{"formula": "gaseous W(NO)", "case": "name: nitrosyltungsten", "xc": "binary-encounter-Bethe (BEB) theory on Hartree-Fock orbitals with an ωB97M-V threshold", "remark": "not checked against measurements; Hartree-Fock's electronic state may differ from DFT's; a ground state's spin is unsure; spin-contaminated", "total electron-impact ionization cross section at 8 eV [Å²]": 0.00545, "total electron-impact ionization cross section at 10 eV [Å²]": 0.413, "total electron-impact ionization cross section at 12 eV [Å²]": 1.31, "total electron-impact ionization cross section at 15 eV [Å²]": 2.57, "total electron-impact ionization cross section at 20 eV [Å²]": 4.34, "total electron-impact ionization cross section at 30 eV [Å²]": 6.65}
{"formula": "gaseous BaMe2", "case": "name: dimethylbarium", "xc": "binary-encounter-Bethe (BEB) theory on Hartree-Fock orbitals with an ωB97M-V threshold", "remark": "not checked against measurements; too low, as an outer core shell is left out", "total electron-impact ionization cross section at 8 eV [Å²]": 0.529, "total electron-impact ionization cross section at 10 eV [Å²]": 1.87, "total electron-impact ionization cross section at 12 eV [Å²]": 3.00, "total electron-impact ionization cross section at 15 eV [Å²]": 5.33, "total electron-impact ionization cross section at 20 eV [Å²]": 8.28, "total electron-impact ionization cross section at 30 eV [Å²]": 11.5}